Calculated properties

1. RbBS2 (No. 167): hybrid DFT (HSE06) theoretical min. direct gap 3.83 eV
2. Hf3O (No. 167), (20-25) surface: DFT (r2SCAN) surface formation energy 2.30 J/m²
3. Ti2Al2BaO8 (No. 147): hybrid DFT (HSE06) theoretical min. direct gap 6.60 eV
4. cubic Rb3Bi (Fm-3m), (110) surface: r2SCAN+rVV10 surface formation energy 0.31 J/m²